First-principles data

At the N12 level, rhombohedral ordered In0.8Ga0.2As0.6Sb0.4 (R3m) (under 1.5 GPa) shows a theoretical energy gap of 0.00 eV.

According to DFT-PBEsol, rhombohedral TlHF2 (R-3m) (under uniaxial strain of +0.5% in the [0001] direction) has a strain energy E_s of 0.022 meV/atom and a uniaxial stress σ (positive in tension) of 0.077 GPa.